1. AgB₃O₅ in P2₁2₁2₁: DFT-r2SCAN self-trapping energy EST of a hole 1.10 eV, separation between the STH level and the top of the valence band 2.55 eV
2. Mg6TaSb2N9 in C2/m: DFT-r2SCAN magnetic moment per atom 0.00 μ_B/atom
3. Sc₁₇SnSe₁₈S₁₈ in P1: DFT-HSE06 computed energy band gap 0.83 eV
4. Ge₂SiN₄ in R3̄: DFT-r2SCAN crystal density 4.66 g cm⁻³, energy relative to competing phases -3 meV atom⁻¹, cohesive energy Ec 5.02 eV atom⁻¹